Calculated properties

r²SCAN+rVV10 predicts that the (010) surface of Cs2Li3I5 (space group C2/m) (ending in Cs2Li3I5 over Cs2Li3I5) has a calculated electronic band gap of the surface of 4.55 eV.

r²SCAN+U gives the B2 Cr1 F8 (110) surface (space group C2/c) (terminated by F over 3 F) a calculated electronic band gap of the surface of 1.65 eV.

r2SCAN meta-GGA predicts that a (30-1) slab of nickel chromium sulfide (NiCr<sub>2</sub>S<sub>4</sub>) (space group C2/m) (terminated by 2 S over NiCr<sub>2</sub>) has a calculated electronic band gap of the surface of 0.00 eV.

r2SCAN meta-GGA predicts that the As3 Be2 P1 Sn2 (001) surface (space group C2) (terminated by half a layer of As over Sn) has a calculated electronic band gap of the surface of 0.57 eV.